Calculated properties

a free-standing (-111) film of 5 cation layers cut from monoclinic (P21/c) ZrO2, with 6 H2O taken up on each face per 44 Å² cell; r²SCAN+rVV10 (remark: not checked against measurements; some molecules are loosely bound and turn easily; sensitive to the arrangement of H; the k-mesh can miss a band edge); E_ea relative to the bulk conduction-band edge (mean of both sides): 1.48 eV
a-InGaZnO (In:Ga:Zn = 2:3:1), In atom (with a share of the trapped electrons; neighbours O at 2.18, 2.21, 2.22 and 2.22 Å; H at 2.14 Å; nearest metal Ga at 2.60 Å; 1.55 Å from the defect) at an O vacancy holding one H (charge -1; as H on metal; the missing O was bonded to 1 In, 2 Ga and 1 Zn; nearest metals In at 1.6 Å, Ga at 2.0 Å, Ga at 2.1 Å, Zn at 2.7 Å and Ga at 3.5 Å); r²SCAN (remark: a learned potential made the glass; it may ionize in a larger cell; metals trap two of the electrons, and in HSE06 such forms are almost never as stable as charge +1); number of s electrons gained within the atom's sphere on introducing the defect: 0.11
W(110) with no preadsorbed species, band of the antisymmetric W-C stretch of C bonded to O, Ru and three W (one mode per cell) at the reacting site after the step Ru(dmbd)(CO)3 → Ru(dmbd)(CO)2* + CO* (dmbd = 2,3-dimethylbutadiene), 1.1 nm² cell; rev-vdW-DF2 (remark: such values missed their lab check in r2SCAN+rVV10; the product may have lower forms); harm. freq.: 456 cm^-1
amorphous In-Ga oxide (In:Ga = 1:5), In atom (bonded to 5 O at 2.07 to 2.29 Å), defect-free, quenched sample 6; LAK on r²SCAN geometries (remark: such values missed their lab check, which had only other elements; a learned potential made the glass); QCC C_Q for In-115: -280 MHz
As2Se3 in non-crystalline form, reaction As-Se + HF → As-F + H-Se of one molecule with one As-Se bond, mean over 3 typical bonds; PBE0-D3(BJ) on r²SCAN+rVV10 geometries (remark: barely checked against measurements; a learned potential made the glass; probably about 0.2 eV too low, to judge by coupled cluster on molecules; at some sites a higher saddle may lie on the way); E(TS) − E(free molecule) − E(empty glass): 1.21 eV; ΔE‡ relative to the molecule's lowest minimum beside the bond: 1.53 eV
a-InGaZnO (In:Ga:Zn = 1:4:1), O atom (of a hydroxyl; neighbours Ga at 1.85 Å (which has 4 O), Ga at 1.87 Å (5 O); H at 1.062 Å; 1.06 Å from the defect) at interstitial H (charge -1; as a hydroxyl; nearest metals Ga at 2.3 Å, Ga at 2.5 Å, Ga at 2.5 Å, Ga at 2.9 Å and In at 3.3 Å); r²SCAN (remark: such values missed their lab check; a learned potential made the glass; metals trap two of the electrons, and in HSE06 such forms are almost never as stable as charge +1; includes a lasting rearrangement of the glass); ¹⁷O quadrupole coupling constant (C_Q): 5.19 MHz; η (EFG): 0.13
InGaZnO4 in a low-density amorphous state at 5.24 g/cm³, In atom (bonded to 5 O; 3.57 Å from the defect) at an O vacancy with one H 2.4 Å away (charge -1; as H on metal; the missing O was bonded to 1 Ga and 2 Zn; the metals nearest to the vacant site are Zn at 1.5 Å, Ga at 1.6 Å, Zn at 1.6 Å, Zn at 3.5 Å and Ga at 3.6 Å); HSE06 on r²SCAN geometries (remark: such values missed their lab check, which had only other elements; a learned potential made the glass; metals trap two of the electrons, and in HSE06 such forms are almost never as stable as charge +1); QCC C_Q for In-115: 223 MHz
a-InGaO (In:Ga = 3:1), In atom (bonded to 5 O at 2.06 to 2.16 Å) (the higher in coupling of 2 such), defect-free, quenched sample 7; r²SCAN with semicore states (remark: such values missed their lab check, which had only other elements; a learned potential made the glass); QCC C_Q for In-115: 323 MHz